First-principles data

According to HISS, ordered Sn₀.₂Ge₀.₄Si₀.₄ [Imm2, no. 44] has a mean atomic volume of 23.5 A^3/atom.
At the BEEF-vdW level, CdMgSTe [R3m, no. 160] shows an E_f of -0.85 eV atom⁻¹.
At the GGA-PBEsol level, Zn₅HgS₄Te₂ [R3, no. 146] shows a Debye temperature derived from elastic moduli of 257.9 K.
According to GGA-PBEsol, CdPdRhSc [F-43m, no. 216] has a mean atomic volume of 16.4 A^3/atom.
At the r2SCAN+rVV10+SOC level, AuLa₅ [P4/mmm, no. 123] shows a near-Fermi-level density of states (DOS, window half-width ≈ 0.4 eV) of 1.292 states/eV per atom.
At the CHGNet 0.3.0 (machine-learned potential) level, CuKCl₂ [I-42d, no. 122] (ε_biax = -1.5% in the (001) plane) shows a mean atomic volume of 24.7 A^3/atom.
According to GGA-PBEsol, chalcopyrite AlAgTe₂ (under an applied pressure of 4 GPa) (remark: without LO-TO splitting) has a top zone-centre optical mode of 338 cm^-1.
According to r2SCAN+SOC, Zn₄PdCu₂ [I4/mmm, no. 139] (lattice fixed to that of Ir₂PdZn₄) has a near-Fermi-level density of states (DOS, window half-width ≈ 0.2 eV) of 0.360 states/eV per atom.
At the PBEsol+U level, InCrAg₂O₄ [C2/m, no. 12] (remark: not the ground state) shows a magnetic moment per atom of 0.00 μB/atom.
At the r2SCAN+SOC level, AgTe₂S [Cm, no. 8] shows a near-Fermi-level density of states (DOS, window half-width ≈ 0.2 eV) of 0.357 states/eV per atom and a ⟨vF⟩ of 4.630 10⁵ m/s.
According to GGA-PBEsol, CuZr₂Hf [P4/mmm, no. 123] (ε_biax = +0.8% in the (001) plane) (remark: without LO-TO splitting) has a top zone-centre optical mode of 180 cm^-1.
At the HSE12s level, Ag₃Pt [Pm-3m, no. 221] (ε_biax = +2% in the (111) plane) shows a lowest Γ-point phonon frequency excluding acoustic modes (imaginary reported as negative) of 99.62 cm^-1.
According to LDA, ZnLiNaSe₂ [P3m1, no. 156] (remark: without LO-TO splitting) has a top zone-centre optical mode of 401 cm^-1.
At the HSE level, Zn₂CdBe₂S₅ [R3m, no. 160] (ε_biax = +3% in the (11-20) plane) shows a lowest Γ-point phonon frequency excluding acoustic modes (imaginary reported as negative) of 45.67 cm^-1.
According to r²SCAN, ZnAu₂GeTe₄ [I-4, no. 82] has a mean atomic volume of 29.9 A^3/atom.
At the r²SCAN level, Cd2Ge2AsP3 [C2] shows an E_f of -0.16 eV atom⁻¹.
According to r²SCAN, ThCaRb₂S₄ [P2/m, no. 10] has a static dielectric constant κ of 10.2.
Experimentally, Al2BaS4 (cubic, Pa-3) has a band gap of 4.1 eV. At the HSE level, Al₂BaS₄ [Cccm, no. 66] shows a calculated band gap of 4.82 eV.
According to rVV10, InMoOCl₄ [C2, no. 5] has a magnetic moment per atom of 0.14 μB/atom.
At the GGA-PBEsol level, Sr₂AsCl [R-3m, no. 166] (under biaxial strain of +3% in the (0001) plane, other dimensions fixed) (remark: doubtful) shows a static dielectric constant κ of 19.2.
At the r2SCAN+D3(BJ) level, NbTaCu₂O₆ [C2/m, no. 12] shows a mean atomic volume of 13.4 A^3/atom.
At the GGA-PBEsol level, B2 AlCo [Pm-3m, no. 221] (+3% [001]/[110] shear strain) shows a near-Fermi-level density of states (DOS, window half-width ≈ 0.2 eV) of 0.480 states/eV per atom, a ⟨vF⟩ of 3.060 10⁵ m/s, an E_strained − E_unstrained of 4.891 meV atom⁻¹ and a shear stress component of 4.647 GPa.
At the GGA-PBEsol level, GaAlAg₂S₂Te₂ [P1, no. 1] shows an E_f of -0.43 eV atom⁻¹.
At the vdW-DF-cx level, NiCrBaAs₂ [I-4m2, no. 119] (under an applied pressure of 8 GPa) shows a magnetic moment per atom of 0.38 μB/atom.